First-principles data

Formula, Symmetry, System, Theory, Result
quadruple perovskite SmCu₃Fe₄O₁₂, -, -, DFT (r2SCAN), calculated density 6.45 g/cm3; decomposition energy ΔEd (compound minus competing phases) -4 meV/atom; DOS at the Fermi level 0.17 per eV per atom
LaNi₂In₂, C2/m, -, r2SCAN+rVV10, shear modulus μ 33 GPa; Young modulus 88 GPa
β-cadmium diphosphide, P4₃2₁2, interstitial H (Hᵢ), DFT (r2SCAN), single-atom hydrogen binding energy in the host -1.42 eV; effective volume of one added hydrogen atom 13.5 Å³; change in the cell's net magnetic moment due to a single hydrogen interstitial 1 μ_B
Nb₅Si₃N, P6₃/mcm, (202̄1)-oriented surface, DFT (r2SCAN), specific surface energy 2.48 J/m²
GdYPt, Pnma, -, DFT (r2SCAN), atomic volume 25.4 Å³ per atom
CuInTeS, Cc, -, r2SCAN+rVV10, atomic volume 25.0 Å³ per atom
Ba3Mo2O7, I4/mmm, -, hybrid DFT (HSE06), atomic volume 14.8 Å³ per atom
zinc-blende gallium monoarsenide, -, -, "derived from HSE06, and from the study of doping limits (r2SCAN, against HSE06's band edges)", energy difference between the n-type and p-type doping limits 2.60 eV
GdZnAl, P63/mmc, -, r2SCAN+rVV10, E_f -0.48 eV/atom
Hf₂Ni₁₂P₇, P6̄, -, DFT (r2SCAN), shear modulus μ 79 GPa; Young modulus 210 GPa
Cu₄TiTe₄, I4̄2m, -, DFT (r2SCAN), calculated density 6.32 g/cm3; decomposition energy ΔEd (compound minus competing phases) -2 meV/atom; E_coh per atom 3.61 eV/atom
Cu2Ga2TeS3, C2, -, hybrid DFT (HSE06), calculated Eg 1.80 eV